{"compound": "HfAg4Au4", "space_group": "Cm, no. 8", "method": "r²SCAN", "ρ_calc [g/cm^3]": 14.43, "⟨dNN⟩ [angstrom]": 2.846, "a-axis length [angstrom]": 12.58, "b lattice parameter [angstrom]": 4.054, "cell length c [angstrom]": 8.874, "angle between the a and c axes of the conventional cell [°]": 134.7}
{"compound": "ordered Sn0.25Ge0.75P", "space_group": "C2/m, no. 12", "method": "r²SCAN+D3(BJ)", "ρ_calc [g/cm^3]": 4.191, "⟨dNN⟩ [angstrom]": 2.360, "a-axis length [angstrom]": 12.81, "b lattice parameter [angstrom]": 7.394, "cell length c [angstrom]": 8.823, "angle between the a and c axes of the conventional cell [°]": 119.1}
{"compound": "In4B4P2Sb3As3", "space_group": "Fmm2", "method": "r²SCAN", "ρ_calc [g/cm^3]": 5.505, "⟨dNN⟩ [angstrom]": 2.340, "a-axis length [angstrom]": 7.748, "b lattice parameter [angstrom]": 7.782, "cell length c [angstrom]": 23.11, "average nearest-neighbor distance around Sb (CN = 2) [angstrom]": 2.339}
{"compound": "Ru2Rh2Co5Pt", "space_group": "C2/m, no. 12", "method": "GGA-PBEsol", "ρ_calc [g/cm^3]": 12.18, "⟨dNN⟩ [angstrom]": 2.545, "a-axis length [angstrom]": 8.428, "b lattice parameter [angstrom]": 2.606, "cell length c [angstrom]": 11.36, "angle between the a and c axes of the conventional cell [°]": 101.3}